Simulation summary

Within BEEF-vdW, Al₄Co₂Ru₃Ta (Amm2, orthorhombic) is found to have a magnetic moment of 0.0 μB/atom.

Within r²SCAN, the (10-10) surface of BaRuV2O8 (P-3m1) (4.8 Å film) is found to have a magnetic moment of 0.2 μB/atom.

Co₂NdP₂ (I4/mmm, tetragonal) was studied in r²SCAN, where its magnetic moment equals 0.9 μB/atom.

The (10-10) surface of Fe2Co (P-3m1) (10.3 Å film) was studied in HSE06, where its magnetic moment equals 2.5 μB/atom.

Within AM05, a (001) film of PtPd8Sn2 (about 12 Å thick (on the ordered crystal's own axes), with Ni for the outermost Pd) is found to have a magnetic moment of 0.1 μB/atom.

Within PBEsol, BaF₆Os (R-3m, rhombohedral) is found to have a magnetic moment of 0.2 μB/atom.

F₆MoSr (C2, monoclinic) was studied in r²SCAN, where its magnetic moment equals 0.2 μB/atom.

The (11-20) surface of CoAs2O6 (P-31m) (9.6 Å film) was studied in HSE06 (remark: not the ground state), where its magnetic moment equals 0.3 μB/atom.

Within PBEsol, the (100) CuK₂S₄V surface (Fddd, orthorhombic) (film 4.0 angstroms in thickness) is found to have a magnetic moment of 0.2 μB/atom.

Within WC, AlGaIrMn₂PtRh₂ (I2₁2₁2₁, orthorhombic) is found to have a magnetic moment of 1.1 μB/atom.

Within HSEsol, the (110) CoGaMn surface (I4mm, tetragonal) (film 10.4 angstroms in thickness) (remark: doubtful: the run may have ended in a false, metastable or unconverged electronic or spin state) is found to have a magnetic moment of 1.7 μB/atom.

Mn2FePtNi4 (Cmmm) was studied in WC, where its magnetic moment equals 1.6 μB/atom.

Within HSE06, Cd₂Fe₇MnTa₂ (Pm, monoclinic) is found to have a magnetic moment of 1.6 μB/atom.

Within BEEF-vdW, V2CrCo (P4/mmm) is found to have a magnetic moment of 0.2 μB/atom.

CrTaF6 (P4/mmm) was studied in vdW-DF2, where its magnetic moment equals 0.3 μB/atom.

Within r²SCAN, the (001) Ag₂CoCu₂ surface (I4/mmm, tetragonal) (film 9.0 angstroms in thickness) is found to have a magnetic moment of 0.4 μB/atom.

Within N12, the (101) Al₂FeRh₃ surface (P4/mmm, tetragonal) (film 8.4 angstroms in thickness) is found to have a magnetic moment of 0.7 μB/atom.

Al₄Co₅Cr (P4/mmm, tetragonal) was studied in HSE06, where its magnetic moment equals 0.4 μB/atom.

Within r²SCAN, Cr₂Mn₃Ta (Cmmm, orthorhombic) (remark: doubtful) is found to have a magnetic moment of 0.4 μB/atom.

Within BEEF-vdW, the (11-20) CoNi surface (P-6m2, hexagonal) (film 4.9 angstroms in thickness) is found to have a magnetic moment of 1.3 μB/atom.

Co10Ni3Pt3 (Imm2) was studied in PBEsol, where its magnetic moment equals 1.3 μB/atom.

Within r²SCAN, the (010) Co₃Si surface (Cmcm, orthorhombic) (film 3.7 angstroms in thickness) (remark: doubtful) is found to have a magnetic moment of 1.2 μB/atom.

AlCrMnTi (F-43m, cubic) was studied in LDA, where its magnetic moment equals 0.9 μB/atom.

Within r²SCAN, the (100) FMnRaSb surface (P4/nmm, tetragonal) (film 9.0 angstroms in thickness) (remark: not the ground state) is found to have a magnetic moment of 0.8 μB/atom.